| Compound | Case | Method | Remark | Result |
|---|---|---|---|---|
| the reaction cyclo[C(CO)CHCHCHCH]* → cyclo[CCHCHCHCH]* + CO* on Ir(100) | - | rev-vdW-DF2 | this method missed its lab check | activation barrier relative to the adsorbed reactant 0.68 eV; energy of the activated complex relative to the reactant in the gas phase -3.40 eV |
| reaction Pt(MeCp)(CH3)3* → Pt(MeCp)(CH3)2* + CH3* on Pt(111) | - | rev-vdW-DF2 | this method missed its lab check; only an estimate, as no saddle converged | activation barrier relative to the adsorbed reactant 0.58 eV; energy of the activated complex relative to the reactant in the gas phase -0.88 eV |
| reaction Mo(PhMe)2* → Mo(PhMe)* + PhMe* on Mo(110) precovered with 1.1 PhMe per nm² | A = 1.75 nm² | r2SCAN+rVV10//rev-vdW-DF2 | the same calculation in rev-vdW-DF2 missed its lab check on clean surfaces' barriers; the barrier may be far too high, as the path may not begin at the reactant's lowest pose; the path may rise further; only an estimate, as no saddle converged | activation barrier relative to the adsorbed reactant 1.14 eV |
| reaction Al(acac)I* → AlI* + acac* on Al/Cu-terminated η2-CuAl(001) (axes b < c < a) | acac: acetylacetonate | r2SCAN+rVV10//rev-vdW-DF2 | the same calculation in rev-vdW-DF2 missed its lab check | activation barrier relative to the adsorbed reactant 1.83 eV |
| reaction TiCpCl3* → Ti(cyclo[CCHCHCHCH])Cl3* + H* on Al-terminated γ-TiAl(110) precovered with 17.5 Al per nm² | A = 1.37 nm² | r2SCAN+rVV10//rev-vdW-DF2 | the same calculation in rev-vdW-DF2 missed its lab check on clean surfaces' barriers; the energy of spin polarization is rev-vdW-DF2's; an adsorbed state may be short-lived; the barrier may be too low, as DFT didn't follow the whole path; the saddle is mainly another motion than the bond's breaking; the slab's lower magnetic state isn't used | activation barrier relative to the adsorbed reactant 1.31 eV |
| SiH₂I–I bond-breaking step SiH₂I₂* → SiH₂I* + I* on Si-terminated t-WSi₂(112) with 4.8 CH₃ nm⁻² preadsorbed | A = 1.24 nm² | RPBE//rev-vdW-DF2 | the barrier may be too high, as the path starts above the reactants' lowest state; the surface itself rearranges; the layer rearranges into a higher form than its reference, and a lower one may exist; the reactant is unbound in this method, so this means little | activation barrier relative to the adsorbed reactant 2.25 eV |
| PF₂O* → PF₂* + O* on Rh(100) | - | RPBE//rev-vdW-DF2 | - | activation barrier relative to the adsorbed reactant 1.31 eV |
| TaF* → Ta* + F* elementary step on the (101̄2) facet of TaSi₂ (Si termination, 3.9 Cl/nm² precoverage) | A = 1.53 nm² | r2SCAN+rVV10//rev-vdW-DF2 | the same calculation in rev-vdW-DF2 missed its lab check on clean surfaces' barriers | activation barrier relative to the adsorbed reactant 1.34 eV; difference in gas-referenced transition-state energy between the covered and clean surfaces (covered − clean) 0.18 eV |
| H₂O* → OH* + H* on O-precovered, Si-terminated Mo₃Si(110) (17.7 O/nm²) | A = 1.35 nm² | rev-vdW-DF2 | this method missed its lab check on clean surfaces' barriers; the surface itself rearranges; the layer rearranges into a lower form than its reference; the layer has a lower arrangement that the search missed; the barrier may be far too high, as the path may not begin at the reactant's lowest pose; counts from the reactant's rearranged layer; the top may be too high, as its layer is in a higher form than the reactant's; may include a further rebuilding of the surface; only an estimate, as no saddle converged | activation barrier relative to the adsorbed reactant 2.66 eV |
| SiH₃CH₃(ads) → CH₃(ads) + SiH₃(ads) on Si-terminated TiSi₂(111) (C54 phase) precovered with 1.7×10¹⁴ C₆H₆ per cm² | A = 1.82 nm² | r2SCAN+rVV10//rev-vdW-DF2 | the same calculation in rev-vdW-DF2 missed its lab check on clean surfaces' barriers; an adsorbed state may be short-lived | activation barrier relative to the adsorbed reactant 0.85 eV |
| *Si₃H₈ → *SiH₃SiH₂SiH₂ + *H on the Si/Ti-terminated Ti₅Si₃(0001) facet | - | r2SCAN+rVV10//rev-vdW-DF2 | the same calculation in rev-vdW-DF2 missed its lab check; run without spin, with rev-vdW-DF2's change with spin added; the program warned about an electronic state; it probably has a faster way to split | activation barrier relative to the adsorbed reactant 0.32 eV; energy of the activated complex relative to the reactant in the gas phase -2.42 eV |
| CH₃CH₂CHC* → CH₃CHCHC* + H* step on the (101) face of Al/Cu-terminated θ-CuAl₂ | - | optB88-vdW//rev-vdW-DF2 | the same calculation in rev-vdW-DF2 missed its lab check | activation barrier relative to the adsorbed reactant 1.16 eV |